* amorphous InGaZnO4, O atom (bonded to 1 In, 1 Ga and 1 Zn; 3.66 Å from the defect) at an O vacancy (charge 0; the missing O was bonded to 2 Ga and 1 Zn; nearest metals Ga at 1.3 Å, Zn at 1.9 Å, Ga at 2.5 Å, Ga at 3.1 Å and Zn at 3.4 Å): r2SCAN (remark: not checked against measurements; a learned potential made the glass; with the core hole its sign may differ) initial-state chemical shift of the O 1s binding energy from its mean in the defect-free film -0.15 eV, O 1s binding energy shift without final-state effects, relative to the same atom in the absence of the defect 0.04 eV